Simulation summary

Y$_{2}$Ru$_{3}$RhSi$_{4}$ (#115), neutral Si self-interstitial, 30-atom cell, from the pure elements
functional: DFT (PBEsol)
defect formation enthalpy ΔH$_{f}$: 2.41 eV

MnCo4Ru (Amm2)
functional: SevenNet-l3i5 (machine-learned potential)
V/N: 11.3 Å³ per atom